Simulation summary

V3Ag2S6Te [#189], (10-10)-oriented surface, film thickness 9.4 Å | DFT-r2SCAN | calculated band gap 0.00 eV
Fe5MnNi6 [#8] | SevenNet-0 (machine-learned potential) | energy of formation -0.02 eV per atom
InRh3Mg3 [#166], neutral In antisite on the Mg site, supercell size: 28 atoms, reference: pure elements | PET-OMAD-S (machine-learned potential) | defect formation energy -0.24 eV
Nb5Ba2O9 [#123], Pb-on-Nb substitution (5-fold site), 1/10 substitution | AM05 (remark: doubtful: it includes the strain energy of another functional's geometry) | substitution energy 5.44 eV
ScAg2Sb [P4/mmm], neutral Ag-on-Sc antisite, 32-atom cell | r2SCAN-L | density of states within about 0.4 eV of the Fermi level 0.361 states/eV per atom
CuPdHf2 [#123] | rev-vdW-DF2 (remark: doubtful: it includes the strain energy of another functional's geometry) | energy of formation -0.38 eV per atom
Ni5Ba6O15 [#155], Ca-on-Ba substitution (8-fold site), 1/6 substitution | PBEsol+U | net spin moment of the cell 2 μB | largest spin moment on one atom 1.679 μB
CuRbO [#139], Cd-on-Cu substitution, 1/12 substitution | AM05 (remark: doubtful: it includes the strain energy of another functional's geometry) | substitution energy 1.12 eV
IrFe3Sc2 [#166], neutral Sc antisite on the Ir site, calculated in a cell of 24 atoms | DFT-HSE06 | density of states within about 0.4 eV of the Fermi level 0.389 states/eV per atom | spin polarisation near the Fermi level -24.31 % | net spin moment of the cell 23.1 μB | largest spin moment on one atom 3.018 μB
RuRhZnSn [F-43m], (110) surface, 8.7 Å film | DFT-r2SCAN | mean distance to the nearest neighbour 2.635 Å | distance between the film's outermost nuclei 6.853 Å | shortest distance between two atoms 2.600 Å
Ga4ZnLiCo6 [#139] | DFT-PBEsol | energy of formation -0.19 eV per atom
Zr2WSi2 [P4/mbm], (100) surface, 13.3 Å film | DFT-PBEsol | calculated band gap 0.00 eV
BeCN2 [#122], B-on-Be substitution, 1/12 substitution | r2SCAN+rVV10 | net spin moment of the cell 1 μB | largest spin moment on one atom 0.076 μB
ZnAg2CaF8 [#12], neutral Ag monovacancy, supercell size: 24 atoms, reference: pure elements | DFT-PBEsol | defect formation energy 2.15 eV
TaSiC2 [#115], Nb-on-Ta substitution, 1/8 substitution | MVS | density of states within about 0.4 eV of the Fermi level 0.248 states/eV per atom
ZrBrCl [#11] | PET-OMat-S+D3(BJ) (machine-learned potential) | lowest optical phonon at the zone centre (negative if imaginary) 107.4 cm⁻¹
RhInF6 [#148] | DFT-PBEsol | calculated widest gap near the Fermi level 1.469 eV | calculated gap between filled and empty levels 1.469 eV
Mo2SeTe3 [#8], free-standing 2D crystal, 1 monolayer | DFT-HSE06 (remark: doubtful) | electron affinity 3.88 eV
MgCd3Zn2S6 [P31m], (10-10) surface, 17.9 Å film | r2SCAN+D4 | calculated band gap 2.45 eV
Co3ZrB2 [#166], Ta-on-Zr substitution (site 1 of 2), 1/6 substitution | MS0 | density of states within about 0.4 eV of the Fermi level 0.473 states/eV per atom
InLa3Ge [#69] | HSE03 | calculated band gap 0.00 eV
IrNb2HfO8 [#65], neutral Hf antisite on the Nb site, supercell size: 24 atoms, reference: pure elements | DFT-PBEsol | defect formation energy -2.05 eV
AuRuTa [#107], (110)-oriented surface, film thickness 7.0 Å | HSEsol (remark: doubtful) | work function 4.96 eV
ZnAlAsS [R3m], (11-20) surface, 3.9 Å film | DFT-HSE06 | mean distance to the nearest neighbour 2.289 Å | distance between the film's outermost nuclei 2.624 Å | shortest distance between two atoms 2.247 Å